Calculated properties

- hexagonal NbSi2 (P6222), substitutional gold on the silicon site (Au_Si): optB86b-vdW on r2SCAN geometries (remark: not checked against measurements) solution energy (against bulk Au and bulk Si) 1.58 eV
- hexagonal Pd2Si (P-62m), substitutional iron on the silicon site (Fe_Si), lowest of the nonequivalent sites, elemental-reference or zero-vacancy-energy bounds for the rich limits, equilibrium with other compounds disregarded: PBEsol on r2SCAN geometries (remark: not checked against measurements) solution energy (Pd-rich, Fe from bulk Fe) 0.25 eV, solution energy (Si-rich, Fe from bulk Fe) 2.55 eV
- nickel interstitial in amorphous Ta2O5, q = +1, EF = Eg/2 above the VBM, average of the lowest-energy sites of all cells: DD-PBE0 on r2SCAN geometries (remark: not checked against measurements; a learned potential made the glass) solution energy (against a free Ni atom) -3.89 eV
- cobalt interstitial in amorphous As2Se3, q = +2, EF = Eg/2 above the VBM, average of the lowest-energy sites of all cells: PBEsol on r2SCAN geometries (remark: not checked against measurements; a learned potential made the glass; the guest binds to a flaw of the glass in some cells) solution energy (against bulk Co) 0.92 eV, solution energy (against a free Co atom) -4.90 eV